r2SCAN+rVV10 gives a Bi dopant on a Hg site (Bi_Hg) (site 1 of 4) in MgCd3Hg4Te8 (magnesium cadmium mercury telluride) (Pm) (1-in-8 replacement) (remark: doubtful: it includes the strain energy of another functional's geometry) a ΔE_sub of 1.3 eV.
MS1 gives A15 V3Ir an electronic density of states near the Fermi level (within about 0.4 eV) of 0.684 states/eV per atom.
r2SCAN+SOC predicts that a B dopant on a N site (B_N) (next to 1 Mo and 5 Ta) in Ta3MoN4 (tantalum molybdenum nitride) (P2/m) (1-in-16 replacement) (remark: doubtful: it includes the strain energy of another functional's geometry) has a ΔE_sub of 1.7 eV.
HSE12 gives a sheet of Bi5SbSe3Te6 (Cm) (1 layer) a computed band gap of 1.4 eV.
optB88-vdW gives As substituting for Sb in Ba2SbTe5 (I4mm) (1 in 4) an electronic density of states near the Fermi level (within about 0.4 eV) of 0.280 states/eV per atom.
HSE06 predicts that a neutral Ru monovacancy (V_Ru) (site 2 of 3) in Y2Ru3CoSi4 (yttrium ruthenium cobalt silicide) (P-4m2) (30-atom cell, μi = μi(pure element)) (remark: doubtful: it includes the strain energy of another functional's geometry) has an energy of formation of 2.9 eV.
LDA predicts that Sc3TeSe (P21/m) has an electronic density of states near the Fermi level (within about 0.2 eV) of 0.968 states/eV per atom.
r²SCAN predicts that a Bi dopant on a Si site (Bi_Si) in hexagonal YSi2 (1-in-16 replacement) has a lattice parameter a of 4.172 angstrom, a c of 3.997 angstrom, an average nearest-neighbor distance at the 3-coordinate dopant site of 2.697 angstrom and a volume change per atom of 4.964 %.
PBEsol gives an I dopant on a Se site (I_Se) in RuAsSe (P2_1/c) (1-in-12 replacement) a computed maximum gap around the Fermi energy of 0.383 eV and a computed energy of the lowest unoccupied state relative to the highest occupied state of 0.000 eV.
HSE06 predicts that a Ge dopant on a Ga site (Ge_Ga) (site 1 of 4) in ordered In0.375Ga0.625P (Fmm2) (1-in-10 replacement) has a computed maximum gap around the Fermi energy of 1.496 eV and a computed energy of the lowest unoccupied state relative to the highest occupied state of 0.000 eV.
PBEsol gives the (11-20) face of Y4SeS2 (R-3m) (7.7-Å-thick slab) a work function of 2.9 eV.
r²SCAN predicts that the (110) face of Au4Ag5 intermetallic (I4/mmm) (12.2-Å-thick slab) has a work function of 4.7 eV.